Calculations on silver cobalt fluoride (Ag₂CoF₄) [#61] with HSE yield a magnitude of the largest Co magnetic moment within atomic spheres of 2.64 μB.
Calculations on rubidium potassium indium hydride (Rb₂KInH₆) [#225] with r²SCAN yield a conduction-band density-of-states effective mass of 0.37 m_e, a Nc at 300 K of 5.7e+18 cm⁻³, a gap to the next-higher conduction band of 2.77 eV, an effective mass (holes) of 9.5 m_e, a density of states effective mass of holes of 22 m_e and a VB effective density of states at 300 K of 2.6e+21 cm⁻³.
Calculations on tin telluride (Sn₅Te₇) [#12] with r2SCAN+rVV10 yield a g(EF) of 0.36 per eV per atom.
With r²SCAN, we obtain for scandium zinc silicide (ScZnSi) [#62] a B0 of 102 GPa.
With r2SCAN+rVV10, we obtain for C8H7F3O6PbS [P-1] a Vzz at the Pb nucleus of -35.8 ×10²¹ V/m², an EFG asymmetry parameter η at the Pb site of 0.28, a Vzz at the S nucleus of 1.34 ×10²¹ V/m², an EFG asymmetry parameter η at the S site of 0.98, a magnitude of CQ(S) of 2.25 MHz and a highest-frequency S NQR line of 1.29 MHz.
With r²SCAN, we obtain for CaRh₂Ga₉ intermetallic [#191] an interband ε2 averaged over 800–2500 nm of 26.
With r²SCAN, we obtain for LiCeSn2 [Cmcm] a calculated band gap in the presence of spin-orbit coupling of 0.00 eV.
Calculations on zirconium indium nitride (Zr₃InN) [#47] with r²SCAN yield a Vzz at the In nucleus of 13.3 ×10²¹ V/m², an EFG asymmetry parameter η at the In site of 0.17, a magnitude of CQ(In) of 249 MHz, a highest-frequency In NQR line of 41.3 MHz, a Vzz at the N nucleus of -2.56 ×10²¹ V/m² and an EFG asymmetry parameter η at the N site of 0.29.
With r²SCAN, we obtain for SrMgAu intermetallic [#189] a shear modulus of 15.2 GPa, a Young's modulus of 41.0 GPa, a Poisson's ratio of 0.34, a density ρ of 6.46 g cm⁻³, a bulk modulus (K) of 43.4 GPa and a Ranganathan–Ostoja-Starzewski anisotropy index of 0.54.
With r²SCAN, we obtain for Cu₄AgAu intermetallic [#216] a mean Bader effective charge QB of Cu of 0.07 e, a mean Bader effective charge QB of Ag of 0.12 e and a mean Bader effective charge QB of Au of -0.38 e.
Calculations on strontium zinc rhodium oxide (Sr₂ZnRhO₆) [#148] with r²SCAN yield an enthalpy of formation of -1.9 eV/atom.
With HSE, we obtain for Rb2KCeCl6 [P21/c] a calculated energy band gap of 4.9 eV.
Calculations on Sc₃CS₂ [#71] with r²SCAN yield an unscreened intraband plasma energy of 4.15 eV, an unscreened plasma energy (minimum over polarisation directions) of 3.63 eV, a lowest plasmon energy of 1.45 eV, a width of the transparent region above the plasmon frequency of 0.28 eV, a fraction of incident sunlight absorbed by an opaque specimen of 59 % and a T_lum (film thickness 10 nm) of 51 %.
Calculations on iridium-193 Mössbauer spectra of magnesium iridium fluoride (MgIrF₆) [#148] with r²SCAN yield an Ir IS vs. Ir metal of -1.81 mm/s.
Calculations on LaTaO4 [P21/c] with r²SCAN yield an E above hull of 110 meV/atom, a cohesive energy of 7.29 eV/atom, a density ρ of 7.54 g cm⁻³ and a spin-orbit-corrected formation energy per atom of -3.409 eV/atom.
Calculations on Ta₂Ni₂Ga intermetallic [#65] with r²SCAN yield an unscreened intraband plasma energy of 4.66 eV, an unscreened plasma energy (minimum over polarisation directions) of 3.04 eV, a lowest plasmon energy of 17.47 eV, a fraction of incident sunlight absorbed by an opaque specimen of 42 %, a T_lum (film thickness 10 nm) of 21 % and a width of the hyperbolic region of 0.00 eV.
Calculations on Ba2Ag6ZnSn [R-3m] with r²SCAN yield a DOS at the Fermi level (SOC included) of 0.33 per eV per atom.
Calculations on lanthanum palladium phosphide (La₂Pd₃P₄) [#115] with r²SCAN yield a phosphorus 3p occupation number per atom of 3.6 and a DOS-weighted average of E − EF over occupied P 3p states of -4.10 eV.
With r²SCAN, we obtain for cesium sodium aluminum hydride (Cs₂NaAlH₆) [#166] a nearest-neighbour bond length d(Al–H) of 1.77 angstrom, a nearest-neighbour bond length d(Na–H) of 2.30 angstrom and a nearest-neighbour bond length d(Cs–H) of 3.05 angstrom.
With r²SCAN, we obtain for sodium titanium oxide (Na₄Ti₅O₁₂) [#12] a conduction-band density-of-states effective mass of 5.4 m_e, a Nc at 300 K of 3.2e+20 cm⁻³, a gap to the next-higher conduction band of 0.00 eV, an effective mass (holes) of 3.8 m_e, a density of states effective mass of holes of 8.7 m_e and a VB effective density of states at 300 K of 6.5e+20 cm⁻³.
With HSE, we obtain for rubidium thallium vanadium chloride (RbTlV₂Cl₈) [#148] a calculated energy band gap of 3.4 eV.
With r²SCAN, we obtain for nickel palladium selenide (Ni₃Pd₃Se₈) [#166] a net spin moment of 0.0 Bohr magnetons per atom.
With r²SCAN, we obtain for V6AuSn [Pm-3] a mean V Bader volume of 12.6 Å3, a mean Au Bader volume of 23.3 Å3 and a mean Sn Bader volume of 22.8 Å3.
With r²SCAN, we obtain for thallium uranium oxide (Tl₆UO₆) [#148] a B0 of 27 GPa.